Computed values

Calculations on gaseous SnMe3(acac) (name: (acetylacetonato)trimethyltin) with ωB97M-V//ωB97X-D3(BJ) (remark: not checked against measurements) yield a vertical ionization energy of 8.41 eV, an adiabatic ionization energy (AIE) of 7.48 eV, an adiabatic electron affinity Eea of 0.19 eV and a negative-ion vertical detachment energy of 0.63 eV. Calculations on gaseous RuCp(CO) (name: carbonyl(cyclopentadienyl)ruthenium) with PBE0-D3(BJ)//ωB97X-D3(BJ) (remark: not checked against measurements) yield a vertical ionization energy of 6.67 eV, an adiabatic ionization energy (AIE) of 6.50 eV, an EA_vert of 0.93 eV, an adiabatic electron affinity Eea of 1.20 eV and a negative-ion vertical detachment energy of 1.38 eV. Calculations on gaseous Sn(NCO)4 (name: tetrakis(isocyanato)tin) with r²SCAN-D4//ωB97X-D3(BJ) (remark: not checked against measurements) yield a vertical ionization energy of 10.39 eV, an adiabatic ionization energy (AIE) of 10.50 eV, an EA_vert of 0.91 eV, an adiabatic electron affinity Eea of 2.72 eV and a negative-ion vertical detachment energy of 4.07 eV. Calculations on gaseous HfHCl2 (name: dichlorohydridohafnium) with ωB97M-V//ωB97X-D3(BJ) (remark: not checked against measurements) yield a vertical ionization energy of 7.97 eV, an adiabatic ionization energy (AIE) of 7.57 eV, an EA_vert of 1.00 eV, an adiabatic electron affinity Eea of 1.05 eV and a negative-ion vertical detachment energy of 1.15 eV. Calculations on gaseous Ir(NH2)3 (name: triamidoiridium) with ωB97M-V//ωB97X-D3(BJ) (remark: not checked against measurements) yield a vertical ionization energy of 7.64 eV, an adiabatic ionization energy (AIE) of 7.66 eV, an adiabatic electron affinity Eea of 0.00 eV and a negative-ion vertical detachment energy of 1.19 eV. Calculations on gaseous RuMe3 (name: trimethylruthenium) with PBE0-D3(BJ)//ωB97X-D3(BJ) (remark: not checked against measurements) yield a vertical ionization energy of 7.37 eV, an adiabatic ionization energy (AIE) of 7.27 eV, an EA_vert of 0.66 eV, an adiabatic electron affinity Eea of 0.76 eV and a negative-ion vertical detachment energy of 0.74 eV. With CCSD(T)//ωB97X-D3(BJ), we obtain for gaseous Al(OMe) (name: methoxoaluminium) (remark: not checked against measurements) a vertical ionization energy of 8.86 eV and an adiabatic ionization energy (AIE) of 8.74 eV. With B2GP-PLYP-D3(BJ)//ωB97X-D3(BJ), we obtain for gaseous MnF4 (name: manganese tetrafluoride) (remark: not checked against measurements; the double hybrid and the other functionals disagree; spin-contaminated) a vertical ionization energy of 14.07 eV. With CCSD(T)//ωB97X-D3(BJ), we obtain for gaseous Fe(allyl) (name: (allyl)iron) (remark: not checked against measurements; a ground state's spin is unsure) a vertical ionization energy of 6.86 eV, an adiabatic ionization energy (AIE) of 6.62 eV, an EA_vert of 0.82 eV and an adiabatic electron affinity Eea of 0.89 eV. With B2GP-PLYP-D3(BJ)//ωB97X-D3(BJ), we obtain for gaseous WCl3(NH2) (name: amidotrichlorotungsten) (remark: not checked against measurements) a vertical ionization energy of 7.56 eV, an adiabatic ionization energy (AIE) of 7.22 eV, an EA_vert of 1.01 eV, an adiabatic electron affinity Eea of 1.85 eV and a negative-ion vertical detachment energy of 2.65 eV. Calculations on gaseous BMe2(StBu) (name: (tert-butanethiolato)dimethylborane) with B2GP-PLYP-D3(BJ)//ωB97X-D3(BJ) (remark: not checked against measurements) yield a vertical ionization energy of 9.13 eV and an adiabatic ionization energy (AIE) of 8.53 eV. Calculations on gaseous ZnHCl (name: chlorohydridozinc) with ωB97M-V//ωB97X-D3(BJ) (remark: not checked against measurements) yield a vertical ionization energy of 11.55 eV, an adiabatic ionization energy (AIE) of 11.31 eV, an adiabatic electron affinity Eea of 0.25 eV and a negative-ion vertical detachment energy of 1.32 eV.